We ran r²SCAN+rVV10 with HSE06 band edges on C$_6$H$_4$Ag$_2$N$_2$O$_5$ (space group P2$_1$/c) and found that its depth of the n-type pinning level below E$_C$ is 1.04 eV.
When Li3NbO4 (space group P2/c) is calculated with r²SCAN with HSE06 band edges (remark: only lower bounds), the depth of the n-type pinning level below E$_C$ is 0.57 eV.
We ran r²SCAN+rVV10 with HSE06 band edges on CdMg$_3$Te$_4$ (space group P-43m) and found that its depth of the n-type pinning level below E$_C$ is 0.16 eV.
When Bi2AsS2 (space group C2/m) is calculated with r²SCAN+rVV10 with HSE06 band edges, the depth of the n-type pinning level below E$_C$ is -0.06 eV.
We ran r²SCAN+rVV10 with HSE06 band edges on CdHgS$_2$ (space group Pna2$_1$) and found that its depth of the n-type pinning level below E$_C$ is -0.56 eV.
When Tl3SbS3 (space group R3m) is calculated with r²SCAN+rVV10 with HSE06 band edges, the depth of the n-type pinning level below E$_C$ is 0.29 eV.
When BaF$_4$Mg (space group Cmc2$_1$) is calculated with r²SCAN with HSE06 band edges (remark: only lower bounds), the depth of the n-type pinning level below E$_C$ is 0.85 eV.
We ran r²SCAN with HSE06 band edges on Ba2MgSi2O7 (space group P-421m) (remark: only lower bounds) and found that its depth of the n-type pinning level below E$_C$ is 0.20 eV.
We ran r²SCAN+rVV10 with HSE06 band edges on C$_6$H$_7$BrO$_3$ (space group P2$_1$2$_1$2$_1$) and found that its depth of the n-type pinning level below E$_C$ is 2.97 eV.
We ran r²SCAN+rVV10 with HSE06 band edges on BeHg$_4$Se$_5$ (space group I-4) and found that its depth of the n-type pinning level below E$_C$ is -0.52 eV.
When DyLi$_3$Sb$_2$ (space group P-3m1) is calculated with r²SCAN with HSE06 band edges, the depth of the n-type pinning level below E$_C$ is -0.62 eV.
When Ca3AsN (space group Pnma) is calculated with r²SCAN with HSE06 band edges, the depth of the n-type pinning level below E$_C$ is -0.50 eV.
We ran r²SCAN with HSE06 band edges on MgNa$_4$O$_6$Te (space group C2) (remark: only lower bounds) and found that its depth of the n-type pinning level below E$_C$ is 0.92 eV.
We ran r²SCAN with HSE06 band edges on LiC2O2 (space group C2/m) and found that its depth of the n-type pinning level below E$_C$ is 1.21 eV.
We ran r²SCAN+rVV10 with HSE06 band edges on Li$_2$Se$_3$Sn (space group Cc) and found that its depth of the n-type pinning level below E$_C$ is -0.04 eV.
We ran r²SCAN with HSE06 band edges on alpha-PbO2 (space group Pbcn) and found that its depth of the n-type pinning level below E$_C$ is -3.19 eV.